Simulation summary

MgSn5O6 (Cm, No. 8), V_Sn^× (site 5 of 5), 36-atom supercell | PBE+D3(BJ) | avg. 1NN radial relaxation around the defect (+ outward, − inward): 0.192 angstrom | max. displacement of host atoms: 0.307 angstrom
La3Al3N2O6 (Cm, No. 8), La_Al^× (3-fold site), 28-atom supercell | PBEsol | avg. 1NN radial relaxation around the defect (+ outward, − inward): 0.176 angstrom | max. displacement of host atoms: 0.613 angstrom
B-Nb2O5 (C2/c, No. 15), V_Nb^×, 28-atom supercell | PBE | avg. 1NN radial relaxation around the defect (+ outward, − inward): 0.148 angstrom | max. displacement of host atoms: 0.515 angstrom
ordered In0.25Ga0.25Al0.5N (I-4, No. 82), V_In^×, 32-atom supercell | PBE | avg. 1NN radial relaxation around the defect (+ outward, − inward): 0.275 angstrom | max. displacement of host atoms: 0.282 angstrom
LiMgPtSn (F-43m), neutral Pt vacancy, 32-atom cell | PBEsol | avg. 1NN radial relaxation around the defect (+ outward, − inward): -0.035 angstrom | max. displacement of host atoms: 0.075 angstrom
CdHgSSe (R3m), neutral Se vacancy, 28-atom cell | LDA | avg. 1NN radial relaxation around the defect (+ outward, − inward): -0.392 angstrom | max. displacement of host atoms: 0.735 angstrom
InGa3Te4 (P3m1), neutral Ga vacancy (site 2 of 3), 32-atom cell | PBE+D3(BJ) | avg. 1NN radial relaxation around the defect (+ outward, − inward): -0.509 angstrom | max. displacement of host atoms: 1.231 angstrom
ordered Hg0.5Zn0.5S0.75Se0.25 (P3m1, No. 156), Zn_Hg^× (next to 1 S and 3 Se), 32-atom supercell | r2SCAN | avg. 1NN radial relaxation around the defect (+ outward, − inward): -0.168 angstrom | max. displacement of host atoms: 0.275 angstrom